Simulation summary

At the TPSS level, BaSbAs (P21/m) (+1% uniaxial strain along [001]) shows a computed band gap of 0.0 eV.
At the HSE06 level, Ba2NbO6Sc (#38) shows a computed band gap of 2.6 eV.
At the WC+SOC level, Al4NbRu5 (#123) shows a computed band gap of 0.0 eV.
According to HSE06, Ag12Ga3Au (Fmm2) has a computed band gap of 0.0 eV.
According to GW (G0W0 from r²SCAN), ZnTiO3 (R-3) has a computed band gap of 4.2 eV. In experiments on ZnTiO3 (cubic), the optical gap is 3.36 eV (direct Tauc plot, phase assigned within multiphase powder, diffuse reflectance Tauc plot).
At the HSE06 level, Al2NPZr6 (#12) shows a computed band gap of 0.0 eV.
At the HSE06 level, CaLaGaSi (Amm2) shows a computed band gap of 0.0 eV.
At the PBEsol+D3(BJ) level, BaMg2Au2 (I4/mmm) shows a computed band gap of 0.0 eV.
According to r²SCANh, Be3S4Te2Zn3 (#156) ((0001) biaxial strain, ε = -0.75%) has a computed band gap of 2.4 eV.
According to DD-r²SCANH, C7H6ClNO2 (#2) (pressure: 6 GPa) has a computed band gap of 5.5 eV.
According to TASK, ordered Hg0.4Zn0.6Se0.6Te0.4 (#8) has a computed band gap of 1.0 eV.
According to r2SCAN, C49 Si2Zr ((010) biaxial strain, ε = +1%) has a computed band gap of 0.0 eV. In experiments on unstrained Si2Zr (Cmcm), the band gap is 0 eV (metallic, no gap).
According to HSE06, MoO3Zn (#161) has a computed band gap of 0.0 eV.
At the PBEsol+DMFT level, Cr2Mn4Al3 (P-3m1) shows a computed band gap of 0.0 eV.
According to DSH, ordered AlP0.5As0.5 (#160) has a computed band gap of 2.2 eV.
At the LDA level, Au3O6Y (#2) (same cell size and shape as ScAu3O6) shows a computed band gap of 1.0 eV.